[HSE06] F₆In₂NaRb (Pc): calculated direct gap E_g^dir = 4.84 eV, calculated fundamental gap including spin–orbit effects = 4.60 eV
[HSE06] Al2H6B3C3P5O20 (P21): calculated direct gap E_g^dir = 6.45 eV, density ρ = 2.37 g/cc, decomposition energy ΔE_d (compound minus competing phases) = 40 meV per atom
[r²SCAN+rVV10] InS₄SmSr (Pnma) (remark: 4f levels left out): calculated direct gap E_g^dir = 2.12 eV
[HSE06] MgHg2CdS4 (I-42m): calculated direct gap E_g^dir = 1.73 eV